DFT results

TiSnS2Se2 (Cm), As substituting for S (site 3 of 3), 1 in 12 by DFT-HSE06 (remark: doubtful: it includes the strain energy of another functional's geometry) → energy of substitution 1.6 eV
RhAgAuZn3 (I4/mmm) by BEEF-vdW → D(E) averaged from about 0.4 eV below to about 0.4 eV above EF 0.291 states/eV per atom, excess enthalpy over a mechanical mixture of P4/mmm RhAu2Zn3 and P4/mmm RhAg2Zn3 -12.90 meV/atom
Sc2Co3Pt (R-3m), neutral O interstitial, 24-atom cell, from the pure elements by DFT (LDA) (remark: doubtful: it includes the strain energy of another functional's geometry) → ΔEf -3.3 eV
Ni3AuInBi (P3m1) by DFT-r2SCAN → D(E) averaged from about 0.4 eV below to about 0.4 eV above EF 0.540 states/eV per atom
TaCu2Zn3 (P4/mmm) by DFT-HSE06 → D(E) averaged from about 0.2 eV below to about 0.2 eV above EF 0.279 states/eV per atom
Hf3Ti5C2N4 (P1) by HISS (remark: doubtful: it includes the strain energy of another functional's geometry) → excess enthalpy over a mechanical mixture of P1 Hf4CN2 and P1 Ti4CN2 33.16 meV/atom
ZrNi2Si2 (I4/mmm), Y_{Zr}, 1 in 5 by r2SCAN+rVV10 → D(E) averaged from about 0.4 eV below to about 0.4 eV above EF 0.576 states/eV per atom
K2ZnO2 (Ibam), Ag substituting for K, 1 in 12 by DFT-r2SCAN → lattice constant a 6.043 Å, unit cell dimension b 10.14 Å, unit cell dimension c 5.413 Å, average bond length at the dopant site (10 nearest neighbors) 2.856 Å, ΔV/V (per-atom volumes) -0.645 %
Sc5MnCu4 (P4/mmm) by DFT-r2SCAN → lattice constant a 3.225 Å, unit cell dimension c 16.71 Å, density 5.103 g/cm³, mean nearest-neighbour distance 2.813 Å, shortest nearest-neighbor distance 2.793 Å
K2TlVSe4 (I-42m) by DFT-PBEsol → lowest q = 0 optical phonon frequency ν_opt (minus sign if imaginary) 42.27 1/cm
La4RhPd (P4/mcc), (101) surface, 9.5 Å film by DFT-HSE06 → D(E) averaged from about 0.2 eV below to about 0.2 eV above EF 0.809 states/eV per atom
Hf4Zr2CN5 (C2/m), neutral C-on-N antisite (site 3 of 3), 36-atom cell by DFT-HSE06 → D(E) averaged from about 0.4 eV below to about 0.4 eV above EF 0.229 states/eV per atom